Relaxed structures from a DFT study of a Si vacancy near the interface of pseudomorphic Ge on Si(001)

They can include metastable forms and reference structures, such as a clean host or a free molecule. Learned potentials proposed many of the starting structures, and made any amorphous part.

A periodic cell (Ge240Si239, charge -1, net moment 1 μB), relaxed in HSE06:
479
Lattice="12.174 12.174 0 -12.174 12.174 0 0 0 33.8162" pbc="T T T"
Ge -0.611 1.82 0.694
Ge -1.828 5.473 0.692
Ge 1.822 6.689 0.692
Ge -6.7 7.91 0.694
Ge 5.473 7.905 0.691
Ge -3.049 9.127 0.694
Ge 0.602 10.344 0.694
Ge -7.918 11.56 0.694
Ge 4.257 11.56 0.696
Ge -4.266 12.779 0.691
Ge 7.911 12.776 0.693
Ge -0.616 13.996 0.692
Ge -9.132 15.211 0.695
Ge 3.039 15.214 0.695
Ge -5.483 16.428 0.691
Ge 6.695 16.43 0.692
Ge -1.833 17.647 0.69
Ge 1.821 18.866 0.694
Ge -3.052 21.293 0.685
Ge 0.603 22.517 0.693
Ge -1.219 3.648 2.16
Ge 2.433 4.865 2.161
Ge -2.436 7.301 2.16
Ge 1.215 8.517 2.16
Ge -7.306 9.736 2.162
Ge 4.867 9.733 2.16
Ge 8.518 10.947 2.156
Ge -3.654 10.955 2.16
Ge -0.004 12.172 2.161
Ge 12.171 12.169 2.161
Ge -8.523 13.387 2.163
Ge 3.65 13.389 2.162
Ge -4.872 14.605 2.161
Ge 7.303 14.604 2.16
Ge -1.221 15.823 2.16
Ge 2.432 17.042 2.162
Ge -6.09 18.255 2.16
Ge 6.087 18.258 2.16
Ge -2.439 19.473 2.158
Ge 1.215 20.693 2.162
Ge 0.606 4.259 3.624
Ge 4.258 5.476 3.624
Ge -4.262 6.696 3.625
Ge -0.611 7.912 3.624
Ge 3.04 9.129 3.624
Ge -5.48 10.348 3.625
Ge 6.693 10.345 3.623
Ge -1.829 11.565 3.625
Ge 10.343 11.561 3.621
Ge -10.351 12.781 3.625
Ge 1.823 12.782 3.624
Ge -6.698 13.999 3.626
Ge 5.477 13.999 3.624
Ge -3.046 15.217 3.624
Ge 9.128 15.216 3.624
Ge 0.605 16.434 3.624
Ge 4.26 17.652 3.624
Ge -4.264 18.868 3.623
Ge -0.613 20.085 3.622
Ge 3.041 21.304 3.624
Ge 1.216 2.434 5.089
Ge -3.653 4.87 5.088
Ge -0.001 6.087 5.088
Ge 3.651 7.304 5.089
Ge -4.868 8.524 5.09
Ge 7.304 8.521 5.088
Ge -1.218 9.74 5.089
Ge -9.74 10.957 5.089
Ge 2.434 10.957 5.089
Ge -6.086 12.175 5.09
Ge 6.086 12.173 5.088
Ge -2.435 13.393 5.089
Ge 9.737 13.389 5.087
Ge 1.217 14.61 5.089
Ge -7.305 15.826 5.09
Ge 4.87 15.827 5.088
Ge -3.653 17.044 5.088
Ge -0.001 18.261 5.088
Ge 3.653 19.479 5.088
Ge -1.219 21.912 5.088
Ge -0.612 1.827 6.553
Ge 3.042 3.045 6.554
Ge -1.827 5.481 6.554
Ge 1.825 6.697 6.553
Ge -6.696 7.917 6.553
Ge 5.478 7.915 6.554
Ge -3.043 9.137 6.557
Ge 9.129 9.132 6.553
Ge 0.608 10.352 6.554
Ge -7.914 11.568 6.553
Ge 4.261 11.568 6.554
Ge -4.26 12.787 6.555
Ge 7.911 12.784 6.555
Ge -0.609 14.004 6.554
Ge 3.044 15.221 6.553
Ge -5.478 16.437 6.554
Ge 6.695 16.438 6.554
Ge -1.827 17.655 6.553
Ge 1.825 18.873 6.551
Ge 0.607 22.524 6.552
Ge 0 0.003 8.018
Ge -1.219 3.655 8.019
Ge 2.434 4.872 8.018
Ge -6.086 6.092 8.018
Ge 6.091 6.09 8.019
Ge -2.435 7.309 8.018
Ge 1.218 8.525 8.018
Ge -7.302 9.744 8.018
Ge 4.873 9.742 8.018
Ge -3.648 10.965 8.024
Ge 8.523 10.959 8.019
Ge 0.002 12.18 8.02
Ge -8.521 13.395 8.018
Ge 3.655 13.396 8.02
Ge -4.867 14.614 8.021
Ge 7.305 14.612 8.019
Ge -1.216 15.832 8.02
Ge 2.435 17.049 8.017
Ge -2.433 19.482 8.019
Ge 1.219 20.7 8.017
Ge -3.045 3.049 9.486
Ge 0.608 4.266 9.484
Ge 4.263 5.481 9.481
Ge -4.261 6.703 9.483
Ge -0.609 7.921 9.483
Ge -9.13 9.138 9.482
Ge 3.045 9.136 9.481
Ge -5.477 10.355 9.484
Ge 6.698 10.351 9.486
Ge -1.822 11.581 9.492
Ge 10.349 11.57 9.484
Ge -10.347 12.788 9.483
Ge 1.828 12.793 9.484
Ge -6.694 14.005 9.483
Ge 5.48 14.007 9.488
Ge -3.041 15.226 9.487
Ge 0.61 16.445 9.483
Ge 4.26 17.661 9.482
Ge -4.257 18.876 9.486
Ge -0.607 20.095 9.483
Ge 1.22 2.44 10.948
Ge -3.654 4.878 10.949
Ge -0.001 6.094 10.947
Ge 3.657 7.309 10.943
Ge -4.869 8.53 10.948
Ge -1.216 9.749 10.948
Ge -9.736 10.964 10.949
Ge 2.439 10.964 10.943
Ge -6.083 12.182 10.949
Ge 6.094 12.18 10.95
Ge 9.743 13.397 10.948
Ge 1.22 14.622 10.949
Ge -7.301 15.831 10.947
Ge 4.869 15.837 10.949
Ge 0.005 18.272 10.949
Ge 3.653 19.488 10.948
Ge -1.212 21.921 10.95
Ge 7.311 8.527 10.954
Ge -2.426 13.411 10.961
Ge -3.646 17.053 10.954
Ge -0.604 1.831 12.414
Ge 3.047 3.048 12.412
Ge -1.828 5.486 12.413
Ge 1.832 6.701 12.405
Ge -6.697 7.926 12.413
Ge 5.481 7.915 12.413
Ge -3.044 9.142 12.412
Ge 9.139 9.14 12.419
Ge 0.612 10.361 12.408
Ge -7.91 11.575 12.414
Ge 4.264 11.574 12.409
Ge -4.258 12.794 12.415
Ge 7.921 12.788 12.417
Ge -0.599 14.033 12.429
Ge 3.043 15.235 12.417
Ge -5.475 16.441 12.412
Ge 6.692 16.45 12.416
Ge -1.819 17.669 12.418
Ge 1.828 18.886 12.417
Ge 0.613 22.531 12.416
Ge 0.01 0.009 13.883
Ge -1.215 3.659 13.873
Ge 2.438 4.876 13.872
Ge -6.092 6.105 13.882
Ge 6.087 6.088 13.88
Ge -2.438 7.315 13.875
Ge 1.227 8.531 13.863
Ge 4.877 9.748 13.87
Ge -7.306 9.75 13.881
Ge -3.655 10.966 13.879
Ge 8.54 10.966 13.887
Ge 0.004 12.189 13.871
Ge -8.517 13.4 13.881
Ge 3.653 13.403 13.87
Ge -4.863 14.62 13.88
Ge 7.305 14.62 13.871
Ge -1.193 15.868 13.905
Ge 2.438 17.065 13.885
Ge -2.422 19.492 13.889
Ge 1.223 20.71 13.886
Ge -3.043 3.052 15.332
Ge 0.615 4.261 15.335
Ge 4.261 5.472 15.344
Ge -4.268 6.716 15.342
Ge -0.597 7.916 15.32
Ge 3.05 9.141 15.33
Ge -5.483 10.363 15.344
Ge 6.702 10.358 15.334
Ge -1.821 11.576 15.33
Ge -10.338 12.787 15.349
Ge 1.827 12.804 15.335
Ge -6.69 14.01 15.344
Ge 5.477 14.015 15.331
Ge -3.032 15.236 15.336
Ge -4.257 18.878 15.336
Ge -9.129 9.152 15.353
Ge 10.367 11.573 15.357
Ge 0.63 16.502 15.388
Ge 4.256 17.681 15.354
Ge -0.597 20.11 15.36
Ge 1.22 2.44 16.811
Ge -3.654 4.882 16.793
Ge 0.005 6.092 16.791
Ge 3.657 7.311 16.795
Ge -4.879 8.542 16.817
Ge 7.314 8.532 16.801
Ge -1.201 9.743 16.781
Ge -9.73 10.971 16.832
Ge 2.439 10.971 16.793
Ge -6.096 12.184 16.817
Ge 6.086 12.187 16.793
Ge -2.426 13.405 16.795
Ge 9.743 13.407 16.805
Ge 1.224 14.634 16.805
Ge -7.315 15.818 16.824
Ge 4.87 15.843 16.798
Ge -3.638 17.06 16.806
Ge 3.652 19.51 16.834
Ge -1.183 21.93 16.842
Ge 0.051 18.347 16.889
Si -0.608 1.835 18.214
Si -1.825 5.487 18.191
Si 1.832 6.693 18.198
Si -6.704 7.943 18.241
Si 5.483 7.921 18.201
Si -3.021 9.132 18.184
Si 9.138 9.145 18.21
Si 0.616 10.353 18.196
Si -7.912 11.581 18.248
Si 4.261 11.584 18.2
Si -4.25 12.791 18.196
Si 7.909 12.795 18.198
Si -0.602 14.016 18.203
Si -9.136 15.179 18.244
Si 3.044 15.256 18.211
Si -5.472 16.439 18.203
Si 6.696 16.449 18.201
Si -1.812 17.68 18.218
Si 1.872 19.018 18.347
Si 0.634 22.562 18.273
Si -1.222 3.666 19.544
Si -2.428 7.309 19.545
Si 1.221 8.522 19.546
Si 4.866 9.749 19.549
Si -3.597 10.963 19.525
Si 0.018 12.186 19.546
Si 0.014 0.043 19.601
Si 2.434 4.863 19.551
Si -6.084 6.1 19.558
Si -7.288 9.773 19.622
Si 8.512 10.97 19.552
Si -8.612 13.338 19.645
Si 3.655 13.417 19.552
Si -4.882 14.605 19.553
Si 7.303 14.622 19.551
Si -1.215 15.839 19.558
Si 2.44 17.09 19.573
Si -6.074 18.268 19.554
Si -2.398 19.51 19.571
Si 1.351 20.902 19.794
Si -3.043 3.046 20.905
Si 0.603 4.254 20.901
Si 4.268 5.468 20.903
Si -4.249 6.695 20.906
Si -0.603 7.912 20.904
Si 3.044 9.128 20.905
Si -5.399 10.347 20.875
Si 6.688 10.357 20.907
Si -1.799 11.572 20.902
Si 10.336 11.57 20.903
Si 1.835 12.794 20.908
Si -6.716 13.967 20.896
Si 5.476 14.023 20.911
Si -3.05 15.219 20.904
Si 0.609 16.457 20.916
Si 4.263 17.699 20.924
Si -4.243 18.885 20.91
Si -0.575 20.148 20.945
Si -10.382 12.597 21.094
Si -8.95 9.474 21.299
Si 1.191 2.397 22.22
Si -6.108 12.117 22.227
Si -3.651 4.866 22.261
Si -0.002 6.079 22.255
Si 3.651 7.294 22.256
Si -4.855 8.516 22.261
Si 7.301 8.53 22.264
Si -1.209 9.738 22.258
Si 2.436 10.958 22.259
Si 6.079 12.186 22.262
Si -2.451 13.384 22.254
Si 9.732 13.394 22.261
Si 1.21 14.617 22.262
Si -7.313 15.799 22.25
Si 4.863 15.852 22.269
Si -3.652 17.046 22.261
Si 0.012 18.289 22.27
Si 3.682 19.539 22.296
Si -1.209 21.956 22.298
Si -8.063 11.222 23.237
Si 0.728 22.653 23.43
Si -0.617 1.83 23.616
Si -1.826 5.475 23.616
Si 1.829 6.666 23.61
Si -6.647 7.854 23.647
Si 5.474 7.908 23.612
Si -3.033 9.123 23.614
Si 9.126 9.139 23.617
Si 0.615 10.337 23.616
Si 4.257 11.567 23.617
Si -4.289 12.756 23.599
Si 7.91 12.776 23.616
Si -0.621 13.994 23.611
Si -9.155 15.153 23.574
Si 3.035 15.23 23.62
Si -5.488 16.422 23.602
Si 6.704 16.415 23.621
Si -1.822 17.658 23.613
Si 1.838 18.909 23.624
Si -8.601 13.167 24.735
Si 2.436 4.818 24.949
Si -7.317 9.706 24.907
Si -4.896 14.58 24.948
Si 1.204 20.798 24.879
Si -0.022 24.312 24.919
Si -1.227 3.648 24.97
Si -2.432 7.297 24.973
Si 1.221 8.5 24.966
Si 4.863 9.734 24.969
Si -3.656 10.947 24.962
Si 8.507 10.95 24.975
Si -0.003 12.166 24.967
Si 3.645 13.396 24.971
Si 7.303 14.592 24.976
Si -1.23 15.821 24.965
Si 2.426 17.061 24.969
Si -6.092 18.248 24.962
Si 6.113 18.217 24.997
Si -2.436 19.484 24.967
Si -6.778 13.883 26.185
Si 0.607 4.244 26.317
Si 4.252 5.448 26.307
Si -4.248 6.679 26.341
Si -0.606 7.901 26.326
Si 3.04 9.115 26.324
Si -5.501 10.336 26.287
Si 6.684 10.341 26.329
Si -1.831 11.556 26.321
Si 10.342 11.559 26.309
Si -10.362 12.74 26.254
Si 1.82 12.778 26.325
Si 5.472 13.994 26.33
Si -3.066 15.2 26.31
Si 9.127 15.21 26.331
Si 0.6 16.435 26.322
Si 4.258 17.643 26.33
Si -4.265 18.861 26.317
Si -0.588 20.114 26.282
Si 3.031 21.296 26.28
Si 1.227 2.398 27.639
Si -9.745 10.942 27.648
Si -6.109 12.155 27.642
Si -7.335 15.741 27.597
Si -3.648 4.856 27.696
Si 0.002 6.071 27.678
Si 3.649 7.279 27.671
Si -4.887 8.516 27.663
Si 7.298 8.51 27.678
Si -1.223 9.729 27.678
Si 2.429 10.946 27.679
Si 6.079 12.167 27.686
Si -2.444 13.383 27.674
Si 9.736 13.378 27.675
Si 1.21 14.607 27.679
Si 4.863 15.818 27.688
Si -3.665 17.028 27.668
Si -0.007 18.277 27.655
Si 3.637 19.481 27.662
Si -1.223 21.909 27.666
Si -0.6 1.807 29.016
Si -1.82 5.465 29.043
Si 1.824 6.683 29.035
Si -6.71 7.908 29.026
Si 5.471 7.895 29.03
Si -3.058 9.122 29.025
Si 0.602 10.34 29.037
Si -7.926 11.552 29.015
Si 4.253 11.555 29.04
Si -4.282 12.77 29.011
Si 7.91 12.776 29.037
Si -0.617 13.995 29.033
Si -9.138 15.192 29.009
Si 3.036 15.209 29.041
Si -5.51 16.385 28.983
Si 6.691 16.428 29.043
Si -1.832 17.65 29.017
Si 1.818 18.864 29.025
Si -3.046 21.297 29.028
Si 0.608 22.513 29.02
Si -1.208 3.632 30.386
Si 2.435 4.848 30.378
Si -2.442 7.298 30.388
Si 1.213 8.512 30.392
Si -7.314 9.734 30.384
Si 4.864 9.724 30.391
Si 8.518 10.947 30.39
Si -3.666 10.95 30.38
Si -0.007 12.169 30.392
Si -8.527 13.377 30.38
Si 3.645 13.382 30.398
Si -4.881 14.593 30.376
Si 7.301 14.6 30.397
Si -1.223 15.826 30.384
Si 2.427 17.041 30.39
Si -6.102 18.221 30.361
Si 6.078 18.259 30.39
Si -2.443 19.468 30.384
Si 1.211 20.689 30.384
Si 0 24.335 30.384
Si 0.611 4.248 31.747
Si 4.255 5.462 31.742
Si -4.267 6.69 31.748
Si -0.616 7.907 31.748
Si -5.487 10.341 31.745
Si 6.691 10.337 31.748
Si -1.838 11.56 31.744
Si 10.347 11.557 31.746
Si -10.351 12.774 31.746
Si -6.703 13.989 31.742
Si -3.053 15.211 31.737
Si 9.134 15.208 31.747
Si 0.602 16.43 31.749
Si -4.275 18.846 31.729
Si -0.615 20.079 31.745
Si 3.036 21.298 31.747
Si 3.038 9.121 31.752
Si 1.818 12.776 31.754
Si 5.473 13.992 31.755
Si 4.254 17.648 31.751
Si 1.217 2.425 33.104
Si -3.653 4.862 33.099
Si -0.002 6.078 33.098
Si 3.649 7.291 33.099
Si -4.874 8.517 33.102
Si 7.296 8.502 33.091
Si -1.224 9.735 33.101
Si -9.744 10.95 33.102
Si 2.43 10.949 33.106
Si -6.093 12.167 33.101
Si 6.083 12.164 33.105
Si -2.442 13.388 33.097
Si 9.738 13.382 33.103
Si 1.212 14.605 33.105
Si -7.308 15.815 33.1
Si 4.865 15.822 33.105
Si -3.659 17.034 33.097
Si -0.005 18.257 33.102
Si 3.647 19.475 33.104
Si -1.222 21.905 33.1
